Formula; Space group; Case; Functional; Remark; Result
CsBeF3 (100); #19; 9.6 Å thick film; r2SCAN meta-GGA; -; calculated band gap 6.87 eV
Ca3Au2Zn9; #12; neutral gold self-interstitial (Au_i), 28-atom supercell, elemental reference states; r2SCAN+SOC; doubtful: it includes the strain energy of another functional's geometry; formation energy 0.38 eV
Sc3As2Te; #12; -; HSE06 hybrid DFT; -; calculated band gap 0.00 eV
V3Mo2Pd; P4/mmm; (110) surface, 8.7 Å film; HSE06 hybrid DFT; -; work function 4.62 eV
Ba2TlNbO6; #12; -; r2SCAN meta-GGA; -; "calculated widest gap near the Fermi level 2.572 eV; calculated gap between filled and empty levels 2.572 eV"
MgCd2ZnS4 (11-20); #160; 6.0 Å thick film; DFT (PBEsol); -; electron affinity 3.81 eV
TiTa5; #11; hafnium on the titanium site (Hf_Ti), substitution level 1/4; DFT (PBEsol); -; density of states within about 0.4 eV of the Fermi level 1.405 states/eV per atom
FeCoNi (110); #123; 5.2 Å thick film; r2SCAN meta-GGA; -; "density of states within about 0.2 eV of the Fermi level 0.762 states/eV per atom; spin polarisation near the Fermi level -60.35 %; largest spin moment on one atom 3.179 μB"
PtN2; Pa-3; Te substituting for Pt, 1 in 8; vdW-DF3-opt2; -; substitution energy 3.78 eV
Ga2AlN3; #6; neutral gallium-site vacancy (V_Ga) (site 4 of 4), 48-atom supercell, elemental reference states; PET-OMat-S (machine-learned potential); -; formation energy 7.23 eV
Y2RuIr3Si4; C222; Sb substituting for Si (site 2 of 3), 1 in 12; HSE06 hybrid DFT; -; density of states within about 0.4 eV of the Fermi level 0.358 states/eV per atom
Cr8Co; C2/m; -; BEEF-vdW; -; calculated band gap 0.00 eV